Computed values

1. a-HfO2 with a surface OH coverage of 6.7 per nm², reaction Hf(NMe2)4 → HfC8H24N4(H)* (in which the surface's O-H bond parts, with what it took from the surface in brackets; Hf(NMe2)4 = tetrakis(dimethylamido)hafnium) at a full inhibitor layer of butanoic acid (bound by nPrCOOH + OH* → C4H7O2* + H2O; 5.0 per nm²), less one molecule per cell,, 1.19 nm² surface unit cell, gas-phase pressure of 10 Pa: transition-state theory on r2SCAN+rVV10 (remark: not checked against measurements; one patch of a glass that a learned potential made; with estimated vibrations) log10(A / s⁻¹) for the reaction from the adsorbed state at 250 °C 9.9, log10 of the forward rate constant from the adsorbed state (s⁻¹) at 250 °C 0.2
2. a-SiO2 with a surface OH coverage of 4.1 per nm², reaction [C6H5O]* + Ru(tmm)(CO)3 → [C6H5O]Ru(tmm)(CO)2* + CO (Ru(tmm)(CO)3 = tricarbonyl(trimethylenemethane)ruthenium) at a full inhibitor layer of phenol (bound by phenol + OH* → C6H5O* + H2O; 4.1 per nm²), less one molecule per cell,, slab cell with a surface area of 1.45 nm²: r2SCAN+rVV10 (remark: not checked against measurements; one patch of a glass that a learned potential made; the slab has a lower form) reaction energy from the separated reactants to the adsorbed products 1.70 eV, E(separated products) − E(separated reactants) 1.86 eV